With r2SCAN, at 300 K with vibrations, we obtain for Pt2HfO6 (space group Pnnm) a r2SCAN volume at 300 K including vibrational effects of 11.45 A^3/atom.

With DFT (r2SCAN), we obtain for Li3W2N4 (space group P-6m2) an atomic volume of 9.1 A^3/atom.

Calculations on BaMgZnP2 (space group P3m1) (carriers: electrons) with a model fitted to full electron-phonon transport (PBEsol, on bands fitted to HSE06's) yield a maximum n-type power factor (direction-averaged, from a model fitted to full matrix elements) of 14 μW/(cm K²).

Calculations on the (201) surface of BaTeF (space group P4/nmm) with DFT (r2SCAN) yield a surface energy of 0.17 J/m2.

With AMSET without the carriers' screening of phonons (r2SCAN's bands fitted to HSE06's, with spin-orbit coupling), we obtain for Ag3Ge5P6 (space group I-43m) (temperature: 900, bands: hse06, carriers: electrons, doping: 19) a thermoelectric power from AMSET for 10¹⁹ electrons/cm³ at 900 K of -384 μV K⁻¹, an AMSET-calculated power factor (PF) at 900 K, maximised over electron concentration of 81.6 μW/(cm K²), an n-type PF_max at 900 K (AMSET, best axis) of 81.6 μW/(cm K²), an n-type power factor anisotropy at 900 K (AMSET, best-axis peak over worst-axis value at the same doping) of 1.0 and a maximum figure of merit zT under electron doping at 900 K using an assumed lattice thermal conductivity of 2.89.

With DFT (r2SCAN), we obtain for Zr2O (space group P-31m) a bulk modulus K of 170 GPa.

Calculations on NaPrSnSe3 (space group P3m1) with hybrid DFT (HSE06) (remark: 4f levels left out) yield a calculated energy band gap of 1.65 eV.

With HSE06+D3, we obtain for In2GeTe (space group I-42d) an atomic volume of 31.2 A^3/atom.